DFT results

Crystal & Symmetry & System & Theory & Remark & Result \\
\hline
alpha-Al2O3 & R-3c & interstitial Mo, net spin 1 μB at charge +5 and 2 μB at charge +4 & DD-r2SCAN & the same atoms are lower as another defect; an unsure charge correction; such values missed their lab check & emission FWHM at 0 K for electron capture in charge state +5 0.77 eV \\
4H-SiC & P63mc & B on C's site next to a vacancy of Si, on the hexagonal site of C and the hexagonal site of Si, net spin 0 μB at charge +1 and 1 μB at charge 0 & DD-r2SCAN & one charge is never the lowest (negative U); the same atoms are lower as another defect; the spin is unsure; it has rearranged away from the named sites; such values missed their lab check & emission FWHM at 0 K for hole capture in charge state 0 0.40 eV \\